formula & symmetry & system & functional & remark & result & measured \\
\hline
freestanding anatase-phase (I41/amd) TiO2 nanosheet with (112) faces and 6 cation layers & - & after adsorption of 3 H2O per 29 Å² on each of the two surfaces & LDA on r2SCAN+rVV10 geometries & the same calculation in r2SCAN+rVV10 missed its lab check & surface energy σ (mean of both faces, relative to the crystal and free H2O at 0 K) -1.1 J/m^2; E_ads per H2O on the clean slab (negative if exothermic) -1.333 eV & - \\
a free-standing (-101) film of 16 cation layers cut from monoclinic (P21/c) ZrO2 & - & bare & LDA on r2SCAN+rVV10 geometries & not checked against measurements & surface energy σ (mean of both faces) 1.5 J/m^2; energy with respect to the bulk monoclinic (P21/c) phase 209.4 meV per cation; magnitude of the vacuum-level step across the film 0.00 eV & - \\
slab model of the tetragonal HfO2 (110) surface (P42/nmc, free-standing, 6 cation layers) & - & indices w.r.t. 3.6×3.6×5.2 Å cell, O swapped for 2 F on both sides, 2× per side per 26 Å² & LDA on r2SCAN+rVV10 geometries & not checked against measurements; it may have no barrier to the lower form; only metastable & surface energy σ (mean of both faces, relative to the crystal and free HF and H2O at 0 K) -1.5 J/m^2; energy with respect to the bulk monoclinic (P21/c) phase and isolated HF and H2O molecules at 0 K -279.8 meV per cation; magnitude of the vacuum-level step across the film 0.00 eV & - \\
TiSi2(113) & Fddd & outer planes as cut: Si/Si/Ti/Ti at depths of 0.0/0.6/0.8/1.4 Å, axes: 4.8 × 8.3 × 8.5 Å & rev-vdW-DF2 & not checked against measurements & surface energy σ 2.2 J/m^2 & - \\
Mo(321) & Im-3m & - & optB88-vdW//rev-vdW-DF2 & not checked against measurements & surface energy σ 3.1 J/m^2 & Mo (bcc, Im-3m): mean surface energy = 2.2 J/m² \\
TiSi(111) & Pnma & outer planes as cut: Si/Ti/Si/Ti at depths of 0.0/0.6/0.8/1.0 Å, axes: 6.5 × 3.6 × 5.0 Å & rev-vdW-DF2 & not checked against measurements & surface energy σ 2.1 J/m^2 & - \\
free-standing wz-ZnO(10-10) (bulk space group P6_3mc, thickness of 6 cation layers) & - & 2×1 cell, with 1 × (O replaced by 2 Cl) on each face per 34 Å² cell & one-shot HSE06 on r2SCAN+rVV10 orbitals and geometries & not checked against measurements & surface energy σ (mean of both faces, relative to the crystal and free HCl and H2O at 0 K) 0.0 J/m^2; energy relative to the bulk wurtzite (P63mc) phase and free HCl and H2O at 0 K -4.9 meV per cation; substitution energy per O replaced with 2 Cl, relative to the clean slab, with HCl as reactant and H2O as by-product (negative if exothermic) -2.174 eV; change in ionization potential relative to the bare film (from the bulk VBM, averaged over both surfaces) 0.89 eV & - \\
slab model of the tetragonal Hf0.5Zr0.5O2 (001) surface (P42/nmc, free-standing, 5 cation layers) & - & indexing cell: 3.6 × 3.6 × 5.2 Å, cation order: alternating Hf/Zr planes, adsorbates: none & HSE06 on r2SCAN+rVV10 geometries & not checked against measurements & surface energy σ (mean of both faces) 1.3 J/m^2; energy with respect to the bulk monoclinic (P21/c) phase 537.6 meV per cation; relative energy of the parent bulk polymorph, referenced to bulk monoclinic P21/c 124.3 meV per cation; magnitude of the vacuum-level step across the film 0.01 eV & - \\